Calculated properties

Calculations on AlLuC in P-3m1 with DFT (r2SCAN) yield an E_form of -0.34 eV atom⁻¹.
With hybrid DFT (HSE06), we obtain for dipotassium magnesium dicarbonate in R-3m an E_form of -1.96 eV atom⁻¹.
With DFT (r2SCAN), we obtain for Hg2AgAsBr2 in Pna2_1 an E_form of -0.35 eV atom⁻¹.
With DFT (r2SCAN), we obtain for MgSnO3 in R3c an E_form of -2.31 eV atom⁻¹.
Calculations on Pt3La2Ge5 in Ibam with DFT (r2SCAN) yield an E_form of -0.93 eV atom⁻¹.
With r2SCAN+rVV10, we obtain for AlLiRb2H6 in R-3m an E_form of -0.38 eV atom⁻¹.
Calculations on NiBa7Ge in P-6m2 with DFT (r2SCAN) yield an E_form of -0.16 eV atom⁻¹.
With r2SCAN+rVV10, we obtain for NiTaTe5 in Cmcm an E_form of -0.33 eV atom⁻¹.
Calculations on trisodium niobate in R3m with DFT (r2SCAN) yield an E_form of -2.31 eV atom⁻¹.
Calculations on Hg2GeSe in P-3m1 with r2SCAN+rVV10 yield an E_form of -0.08 eV atom⁻¹.
Calculations on LiSiON in Pnma with DFT (r2SCAN) yield an E_form of -2.00 eV atom⁻¹.
Calculations on VKBr6 in Pa-3 with r2SCAN+rVV10 yield an E_form of -1.01 eV atom⁻¹.